Calculated properties

[harmonic transition-state theory on rev-vdW-DF2] bond-breaking step CH3CH(CH3)OH* → CH3C(CH3)OH* + H* on chlorine-precovered iridium (111), 7.8 Cl nm⁻², slab cell with a surface area of 1.03 nm² (remark: this method missed its lab check on clean surfaces' barriers; the layer rearranges into a higher form than its reference, and a lower one may exist; the barrier may be too high, as the path starts above the reactants' lowest state; the search may have missed a lower arrangement of the layer; the barrier may be too low, as DFT didn't follow the whole path; may be too fast, as any rise to the separated fragments isn't counted): log10 of the forward rate constant in s⁻¹ at 200 °C = 7.2, log10 of the forward rate constant in s⁻¹ at 300 °C = 8.2, log10 of the forward rate constant in s⁻¹ at 400 °C = 9.0
[harmonic transition-state theory on r2SCAN+rVV10//rev-vdW-DF2] MoF5* dissociation to MoF4* + F* on CO/Mo(110) with 10.7 CO species/nm², slab cell with a surface area of 1.12 nm² (remark: the same calculation in rev-vdW-DF2 missed its lab check on clean surfaces' barriers; may be too fast, as any rise to the separated fragments isn't counted): log10 of the forward rate constant in s⁻¹ at 200 °C = 8.2, log10 of the forward rate constant in s⁻¹ at 300 °C = 8.9, log10 of the forward rate constant in s⁻¹ at 400 °C = 9.5
[harmonic transition-state theory on RPBE//rev-vdW-DF2] reaction Ru(CH2CHCHCH2)(PhEt)* → Ru(PhEt)* + CH2CHCHCH2* on Ru(0001) precovered with 5.0 O per nm², 1.59 nm² cell, PhEt: ethylbenzene (remark: a pose with a barely broken bond is lower; an adsorbed state may be short-lived; the barrier may be far too high, as the path may not begin at the reactant's lowest pose; DFT didn't follow the whole path; may be too fast, as any rise to the separated fragments isn't counted; the reactant is unbound in this method, so this means little): log10 of the forward rate constant in s⁻¹ at 200 °C = 4.4, log10 of the forward rate constant in s⁻¹ at 300 °C = 6.2, log10 of the forward rate constant in s⁻¹ at 400 °C = 7.4
[harmonic transition-state theory on optB88-vdW//rev-vdW-DF2] Langmuir–Hinshelwood step RhCl(PF3)2* + BH2* → Rh(PF3)2* + BH2Cl* on Rh(211) (remark: the same calculation in rev-vdW-DF2 missed its lab check on barriers; a bond is so stretched that an adsorbate may be little more than its pieces; the barrier may be far too high, as the path may not begin at the reactant's lowest pose; the path may not begin at the reactant's pose; no saddle, as the path falls straight to the products): log10 of the forward rate constant in s⁻¹ at 200 °C, per site at unit coverages = 3.7, log10 of the forward rate constant in s⁻¹ at 300 °C, per site at unit coverages = 5.2, log10 of the forward rate constant in s⁻¹ at 400 °C, per site at unit coverages = 6.2
[harmonic transition-state theory on r2SCAN+rVV10//rev-vdW-DF2] reaction hfac* → CF2C(O)CHC(CF3)O* + F* on Al/Cu-terminated η2-CuAl(001) (axes b < c < a), hfac: hexafluoroacetylacetonate (remark: the same calculation in rev-vdW-DF2 missed its lab check on barriers): log10 of the forward rate constant in s⁻¹ at 200 °C = 12.9, log10 of the forward rate constant in s⁻¹ at 300 °C = 12.8, log10 of the forward rate constant in s⁻¹ at 400 °C = 12.8, log10 of the reverse reaction rate per site in s⁻¹ at unit coverages and 300 °C = -4.7
[harmonic transition-state theory on RPBE//rev-vdW-DF2] reaction Al(C2H5)3* → Al(C2H5)2* + C2H5* on Al-terminated RuAl(100) precovered with 1.9 dmbd per nm², 1.61 nm² cell, dmbd: 2,3-dimethylbutadiene (remark: the layer rearranges into a higher form than its reference, and a lower one may exist; may be too fast, as any rise to the separated fragments isn't counted; the reactant is unbound in this method, so this means little): log10 of the forward rate constant in s⁻¹ at 200 °C = 0.9, log10 of the forward rate constant in s⁻¹ at 300 °C = 3.2, log10 of the forward rate constant in s⁻¹ at 400 °C = 4.7
[harmonic transition-state theory on optB88-vdW//rev-vdW-DF2] the reaction Ni(dmap)2* → Ni(CH3N(CH3)CH2C(CH3)O)(dmap)* + H* on Al/Ni-terminated NiAl(110) precovered with 11.0 H per nm², 1.64 nm² cell, dmap: 1-dimethylamino-2-propoxide (remark: the same calculation in rev-vdW-DF2 missed its lab check on clean surfaces' barriers; the saddle has no imaginary mode on a rigid slab; may be too fast, as any rise to the separated fragments isn't counted): log10 of the forward rate constant in s⁻¹ at 200 °C = -4.5, log10 of the forward rate constant in s⁻¹ at 300 °C = -1.6, log10 of the forward rate constant in s⁻¹ at 400 °C = 0.4